DFT-r2SCAN predicts that FrInPb (P4/nmm, #129) has a states at the Fermi level of 0.27 per eV per atom.
DFT-r2SCAN predicts that Zr₆CoSb₂ (P-62m, #189) has a states at the Fermi level of 0.66 per eV per atom.
DFT-r2SCAN predicts that Ca₃Al₂Ge₂ (Immm, #71) has a states at the Fermi level of 0.25 per eV per atom.
DFT-r2SCAN predicts that La₂YMg (P4mm, #99) has a states at the Fermi level of 0.88 per eV per atom.
DFT-r2SCAN predicts that MgNi₂Al (Fm-3m, #225) has a states at the Fermi level of 0.54 per eV per atom.
DFT-r2SCAN gives SrRh₄B (P6/mmm, #191) a states at the Fermi level of 1.01 per eV per atom.
DFT-r2SCAN predicts that YRu₄As₁₂ (Im-3, #204) has a states at the Fermi level of 0.39 per eV per atom.
DFT-r2SCAN predicts that YHf₂Ir₂ (I4/mmm, #139) has a states at the Fermi level of 0.74 per eV per atom.
DFT-r2SCAN predicts that HfMn₃ (P3m1, #156) has a states at the Fermi level of 0.57 per eV per atom.
DFT-r2SCAN predicts that Mg₂Rh₂In (Immm, #71) has a states at the Fermi level of 0.30 per eV per atom.
DFT-r2SCAN predicts that Ni₃Sb₂S₂ (C2/m, #12) has a states at the Fermi level of 0.29 per eV per atom.
DFT-r2SCAN predicts that Mg₂CuN (Cmcm, #63) has a states at the Fermi level of 0.19 per eV per atom.